{"compound": "Sc3Zr2N4(10-11) slab", "space_group": "R-3m", "system": "5.5 Å film", "method": "r2SCAN meta-GGA", "specific surface energy [J/m2]": 2.56}
{"compound": "Pt2In3", "system": "thin (0001)-oriented layer, about 11 Å thick", "method": "WC", "density of states within about 0.2 eV of the Fermi energy [states/eV per atom]": 0.337}
{"compound": "Ti2TaNbC4(110) slab", "space_group": "P4mm", "system": "8.8 Å film", "method": "DFT (PBEsol)", "E_vac − EF [eV]": 3.94}
{"compound": "spinel SnGe2N4", "system": "neutral Ge vacancy (V_{Ge}), 28-atom cell, from the pure elements", "method": "MACE-MPA-0 (machine-learned potential)", "defect formation enthalpy ΔHf [eV]": 6.51}
{"compound": "LaNiBi(110) slab", "space_group": "F-43m", "system": "7.0 Å film", "method": "r2SCAN meta-GGA", "specific surface energy [J/m2]": 0.97}
{"compound": "Ti2VMo2", "space_group": "R-3m", "method": "r2SCAN+SOC", "remark": "doubtful: it includes the strain energy of another functional's geometry", "formation energy [eV/atom]": -0.07}
{"compound": "HoTlSe2", "space_group": "R-3m", "method": "MGGAC", "net spin moment [μ_B/atom]": 1.00}
{"compound": "Pt5Ag4(100) slab", "space_group": "I4/mmm", "system": "8.5 Å film", "method": "HISS", "remark": "doubtful: it includes the strain energy of another functional's geometry", "specific surface energy [J/m2]": 1.73}
{"compound": "Rb2TeBr4I2", "space_group": "I4/m", "method": "GW (G0W0@PBEsol)", "calculated electronic band gap [eV]": 3.10}
{"compound": "Sc3AlTe6", "space_group": "R-3", "method": "r2SCAN meta-GGA", "cell volume per atom [Å3/atom]": 29.2}
{"compound": "LaIrIn2", "space_group": "Cmcm", "system": "(001) surface, 12.2 Å film", "method": "r2SCAN meta-GGA", "E_vac − EF [eV]": 3.90}
{"compound": "CaY2ZrO6", "space_group": "R3", "system": "Ti substituting for Y (site 2 of 2), 1 in 8", "method": "HSE06 hybrid DFT", "calculated largest energy gap near the Fermi level [eV]": 2.852, "calculated HOMO-LUMO gap [eV]": 2.773, "total spin magnetic moment of the cell [μB]": 1, "highest spin magnetic moment among all atomic sites [μB]": 0.852}
{"compound": "MoCoGe", "space_group": "Pnma", "system": "(001) surface, 13.9 Å film", "method": "r2SCAN+rVV10", "density of states within about 0.2 eV of the Fermi energy [states/eV per atom]": 0.836}
{"compound": "Ta3Nb3W2C4", "space_group": "P3m1", "system": "B incorporated on the C sublattice (B_{C}) (next to 3 Nb and 3 W), 1 in 16", "method": "DFT (PBEsol)", "density of states within about 0.4 eV of the Fermi energy [states/eV per atom]": 0.391}
{"compound": "LaZn2In", "space_group": "Pmma", "method": "r2SCAN+SOC", "density of states within about 0.4 eV of the Fermi energy [states/eV per atom]": 0.416}
{"compound": "ScHfTi2Sb2", "space_group": "I4mm", "system": "(100) surface, 3.9 Å film", "method": "r2SCAN meta-GGA", "average nearest-neighbor distance [Å]": 2.832, "slab thickness between the outermost nuclei [Å]": 3.359, "minimum interatomic distance [Å]": 2.767}
{"compound": "NbVO5(010) slab", "space_group": "P21/m", "system": "5.5 Å film", "method": "HISS", "calculated electronic band gap [eV]": 4.58}
{"compound": "MnRhTe(110) slab", "space_group": "F-43m", "system": "4.3 Å film", "method": "WC", "density of states within about 0.2 eV of the Fermi energy [states/eV per atom]": 0.827, "spin polarization around the Fermi energy [%]": 90.78, "highest spin magnetic moment among all atomic sites [μB]": 3.959}
{"compound": "WMoRu5Co", "space_group": "Amm2", "system": "neutral Ru vacancy (V_{Ru}) (site 1 of 3), 32-atom cell, from the pure elements", "method": "BEEF-vdW", "remark": "doubtful: it includes the strain energy of another functional's geometry", "defect formation enthalpy ΔHf [eV]": 2.59}
{"compound": "CsBiSTe", "space_group": "R3m", "method": "r2SCAN meta-GGA", "cell volume per atom [Å3/atom]": 35.8}
{"compound": "Sc3Hf2ZrIr6", "space_group": "Cmmm", "method": "r2SCAN meta-GGA", "cell volume per atom [Å3/atom]": 17.1}
{"compound": "Sr3Ca2Sb3", "space_group": "P63/mcm", "system": "neutral O in an interstitial position (O_{i}), 32-atom cell", "method": "r2SCAN meta-GGA", "density of states within about 0.4 eV of the Fermi energy [states/eV per atom]": 0.210}
{"compound": "GdCoSi3", "space_group": "I4mm", "system": "Ni incorporated on the Si sublattice (Ni_{Si}) (5-fold site), 1 in 15", "method": "SevenNet-0 (machine-learned potential)", "substitution energy [eV]": 0.00}
{"compound": "TaNb2Mo3(001) slab", "space_group": "Pmma", "system": "9.6 Å film", "method": "HSE06 hybrid DFT", "calculated electronic band gap [eV]": 0.00}
{"compound": "MgY2Ag", "system": "thin (110)-oriented layer, about 10 Å thick, with Cd for the outermost Ag", "method": "rev-vdW-DF2", "density of states within about 0.2 eV of the Fermi energy [states/eV per atom]": 1.210}
{"compound": "Sc4AsSe4(110) slab", "space_group": "I4/m", "system": "12.0 Å film", "method": "r2SCAN+rVV10", "remark": "doubtful: it includes the strain energy of another functional's geometry", "specific surface energy [J/m2]": 1.10}
{"compound": "BiSbSeTe2", "space_group": "Cm", "system": "freestanding sheet, 1 layer", "method": "MACE-MPA-0+D3(BJ) (machine-learned potential)", "energy of cleavage [J/m2]": 0.44}
{"compound": "CaPtCuGa2", "space_group": "I-4m2", "system": "neutral Cu on the Ga site (Cu_{Ga}), 25-atom cell, from the pure elements", "method": "DFT (PBEsol)", "defect formation enthalpy ΔHf [eV]": 0.93}
{"compound": "Ba3CuIn", "space_group": "C2/m", "system": "neutral Cu vacancy, 30-atom cell", "method": "HISS", "density of states within about 0.4 eV of the Fermi energy [states/eV per atom]": 0.843}
{"compound": "Mo3WSe6S2", "space_group": "Cm", "method": "rVV10", "excess enthalpy over a mechanical mixture of Imm2 Mo3WS8 and Imm2 Mo3WSe8 [meV per atom]": 1.363}
{"compound": "Al3P2As", "space_group": "P3m1", "method": "r2SCAN meta-GGA", "calculated largest energy gap near the Fermi level [eV]": 1.690, "calculated HOMO-LUMO gap [eV]": 1.690}
{"compound": "CsRbF4", "space_group": "Cmmm", "method": "DFT-LDA", "cell volume per atom [Å3/atom]": 18.0}